crystal, theory, remark, lg(k/s⁻¹) at 300 °C in 100 Pa of N2
gas-phase reaction AlH(CH3)Cl → AlCl + CH4, transition-state theory on ωB97M(2)//PBE0-D3(BJ) with Lindemann falloff, the same calculation in ωB97M-V missed its lab check on main-group rates; the program warned about an electronic state, -18.4